DFT results

otherwise H-covered Si(110), band of the bend of GeH bonded to Ge and two Si (mixed with the wag of AsH2 bonded to Ge; 2 modes per cell) at the reacting site after the step AsH3(g) → AsH2* + H* (at two bonded surface atoms (bare Ge and bare Ge)), 1.3 nm² cell by PBEsol (remark: not checked against measurements; the product may have lower forms) → out-of-plane IR intensity per cell 5.2 km/mol